First-principles data

gas-phase addition Mo((CH3)3CN)2Cl2 + SiH4 → Mo((CH3)3CNH)((CH3)3CN)(SiH3)Cl2
functional: ωB97X-D3(BJ)
Hirshfeld charge of Mo in the first reactant: 0.70 e
R_H–Si (reacting bond in reactant 2): 1.48 angstrom
Mayer bond index for the H-Si bond that reacts in the second reactant: 0.96